DFT results

Crystal; Symmetry; System; Theory; Remark; Surface energy [J/m²]
MoPt5; Cmmm; (010) surface, 17.7 Å film; DFT-r2SCAN; -; 1.8
Y-Cu compound YCu₄; No. 139; (001) slab, thickness t = 4.4 Å; DFT-r2SCAN; -; 1.2
tantalum tungsten molybdenum phosphide (TaWMo₂P₄); No. 156; (112̄0) slab, thickness t = 4.8 Å; DFT-r2SCAN; -; 2.3
Mn-Rh compound Mn₅Rh; No. 189; (101̄0) slab, thickness t = 3.8 Å; DFT (LDA); doubtful: it includes the strain energy of another functional's geometry; 3.6
zirconium lead oxide (ZrPbO₄); No. 88; (110) slab, thickness t = 3.7 Å; SOGGA; doubtful: it includes the strain energy of another functional's geometry; 0.9
Fe-Zn compound FeZn; No. 123; (110) slab, thickness t = 7.1 Å; DFT-r2SCAN; -; 1.8
AlBNP; P3m1; (11-20) surface, 9.5 Å film; PET-OMat-S+D3(BJ) (machine-learned potential); -; 1.7
calcium tungsten nitride (Ca₂W₂N₅); No. 12; (001) slab, thickness t = 11.4 Å; r2SCAN+D3(BJ); -; 1.0
V5W2Cr; I4/mmm; (100) surface, 6.3 Å film; DFT-PBEsol; -; 3.1
V-Rh-Ga compound VRh₂Ga; No. 123; (110) slab, thickness t = 3.9 Å; DFT-PBEsol; -; 2.3
hafnium carbide (Hf₂C); No. 227; (001) slab, thickness t = 13.8 Å; r2SCAN+SOC; doubtful: it includes the strain energy of another functional's geometry; 2.0
nickel zirconium germanide (Ni₂ZrGe₂); No. 129; (100) slab, thickness t = 7.6 Å; TM; doubtful: it includes the strain energy of another functional's geometry; 1.9
Ti₆CSb₂; No. 225; (111) slab, thickness t = 14.3 Å; r2SCAN+D3(BJ)+SOC; doubtful: it includes the strain energy of another functional's geometry; 1.8
magnesium cadmium telluride (MgCd₅Te₆); No. 8; (010) slab, thickness t = 6.9 Å; vdW-DF2; doubtful: it includes the strain energy of another functional's geometry; 0.3
Rh-Co compound RhCo₂; No. 129; (100) slab, thickness t = 5.2 Å; DFT-PBEsol; -; 2.7
strontium lanthanum zinc silicide (SrLaZn₂Si₂); No. 164; (112̄0) slab, thickness t = 4.2 Å; PET-OMat-S (machine-learned potential); -; 0.9
Au-Ag-Sn compound Au₄Ag₄Sn; No. 139; (110) slab, thickness t = 18.9 Å; HSE12s; doubtful: it includes the strain energy of another functional's geometry; 1.0
titanium copper silicide (Ti₃Cu₄Si₂); No. 189; (101̄0) slab, thickness t = 20.9 Å; vdW-DF3-opt2; doubtful: it includes the strain energy of another functional's geometry; 2.4
yttrium osmium silicide (YOs₂Si₂); No. 139; (100) slab, thickness t = 6.2 Å; DFT-HSE06; doubtful: it includes the strain energy of another functional's geometry; 2.7
BaIr2BAs; I4mm; (100) surface, 7.9 Å film; DFT-r2SCAN; -; 1.2
ordered K₀.₅Na₀.₅C; No. 62; (010) slab, thickness t = 5.4 Å; PET-OMAD-S (machine-learned potential); -; 0.4
Sc-Zr-In compound ScZrIn; No. 194; (101̄0) slab, thickness t = 17.3 Å; DFT-PBEsol; doubtful: the cells may differ in a second way, such as a distortion that only some of them made, so their differences needn't come from the stated change; 1.5
ThCuPO; No. 129; (100) slab, thickness t = 11.6 Å; DFT-HSE06; doubtful: it includes the strain energy of another functional's geometry; 1.5
Ca-Mg-Au-Al compound CaMgAuAl; No. 12; (001) slab, thickness t = 7.6 Å; HSE12s; doubtful: it includes the strain energy of another functional's geometry; 0.9